First-principles data

LAK on r2SCAN geometries run on amorphous In-Ga-Zn oxide (In:Ga:Zn = 2:1:1), In atom (bonded to 6 O; 3.93 Å from the defect) at an O vacancy (charge +2; the missing O was bonded to 2 In and 1 Ga; nearest metals In at 2.0 Å, In at 2.3 Å, Ga at 2.5 Å, In at 3.1 Å and In at 3.4 Å) (remark: such values missed their lab check, which had only other elements; a learned potential made the glass; includes a lasting rearrangement of the glass) finished: QCC C_Q for In-115 = -155 MHz
r2SCAN+rVV10//rev-vdW-DF2 run on reaction Rh(MeCp)(chd)* + H* → Rh(chd)* + MeCpH* on Rh(100), MeCpH: 1-methylcyclopentadiene, chd: 1,3-cyclohexadiene (remark: this method puts whole depositions too far uphill; an adsorbed state has a lower form, perhaps behind a barrier) finished: ΔE_r (each adsorbed species calculated separately) = -2.38 eV
rev-vdW-DF2 run on a-InGaZnO4 (6.9 OH/nm²), band of the bend of OH bonded to Ga (mixed with the bend of OH bonded to two Zn; one mode per cell) at the reacting site before the step O-H* + O-SiH2(NEt2)* → (O)2SiH2* + HNEt2 (earlier: SiH2(NEt2)2 binds at O-H and loses NEt2 as HNEt2), computational cell 1.2 nm² in area (remark: not checked against measurements; one small patch, and a learned potential made the glass) finished: I_IR per cell (E ⊥ surface) = 4.5 km/mol
r2SCAN+rVV10//rev-vdW-DF2 run on gaseous HfC14H28O5 in the saturated vapor over solid Hf2(acac)2(OiPr)6, molecular crystal, P-1, Z = 1 per primitive cell, hypothetical packing taken from the Zr analogue (remark: the same calculation in rev-vdW-DF2 missed its lab check on differences between like compounds; melting and decomposition are ignored) finished: molar fraction at a saturation vapour pressure of 1 Torr = 0.00029